Calculated properties

DFT (r2SCAN) predicts that AlCo2NiPt2 (C2/m) has a theoretical band gap of 0.00 eV. vdW-DF2 predicts that Fe2NiP (P1) has a mean density of states in a window of roughly ±0.4 eV centred on EF of 0.840 states/eV per atom, a spin polarization around the Fermi energy of -22.53 % and a largest local spin magnetic moment μ_spin of 2.168 μ_B. DFT (r2SCAN) gives the (110) surface of Ag3Cu (P4/mmm) (4.0 Å film) (remark: doubtful) a vacuum work function of 4.45 eV. hybrid DFT (HSE06) predicts that a neutral Ag vacancy in SrAgIn2 (Cmcm) (32-atom cell) has a mean density of states in a window of roughly ±0.4 eV centred on EF of 0.341 states/eV per atom. optPBE-vdW predicts that Hf6STe (I222) has a mean density of states in a window of roughly ±0.4 eV centred on EF of 0.758 states/eV per atom and a ΔE_mix vs. I-4 Hf3Te and I-4 Hf3S of 23.79 meV atom⁻¹. DFT (PBEsol) gives a neutral vacancy on the titanium sublattice in B2MnO6Ti (R-3) (40-atom supercell) a cell spin magnetic moment of 16 μ_B and a largest local spin magnetic moment μ_spin of 3.565 μ_B. DFT-LDA predicts that F7SrTa(010) (P21/m) (film thickness 7.2 Å) (remark: doubtful: it includes the strain energy of another functional's geometry) has a surface energy of 0.46 J m-2. mBJ gives Pb5S3SeSnTe2 (Cm) (remark: doubtful) an electron effective mass m* of 0.21 m_e. DFT (r2SCAN) predicts that the (010) surface of ZrTiPt2Si2 (Pmc21) (7.4 Å film) has a mean density of states in a window of roughly ±0.2 eV centred on EF of 0.803 states/eV per atom. DFT (PBEsol) predicts that the (10-10) surface of CoPt5 (P-62m) (4.1 Å film) has a vacuum work function of 5.32 eV. r²SCAN+SOC gives C2La3Si2(100) (I4/mmm) (film thickness 9.5 Å) a theoretical band gap of 0.00 eV. DFT (PBEsol) predicts that RhTi2 (I4/mmm) has a V/N of 14.9 Å^3/atom. SCAN+rVV10 gives a neutral vacancy on the nitrogen sublattice (3-fold site) in NaHCN2 (Pbcm) (pure-element reservoirs, 40-atom supercell) (remark: doubtful: it includes the strain energy of another functional's geometry) a formation enthalpy of 3.07 eV. WC gives the (100) surface of LaCoSb2 (P4/nmm) (4.3 Å film) a net spin moment of 0.00 Bohr magnetons per atom. DFT (r2SCAN) gives Ag2Al3(10-11) (R-3m) (film thickness 7.6 Å) a ⟨dNN⟩ of 2.679 Å, a z_max − z_min of the slab's atomic positions of 6.638 Å and a separation of the closest pair of atoms of 2.631 Å. HSEsol predicts that Nb3W4Mo (P4mm) has a theoretical band gap of 0.00 eV.